DFT results

- Al8AgCuNi6 (space group Cmmm, #65): PBE (remark: doubtful: it includes the strain energy of another functional's geometry) ΔE_mix vs. Cmmm Ni3AgAl4 and Cmmm Ni3CuAl4 7.003 meV per atom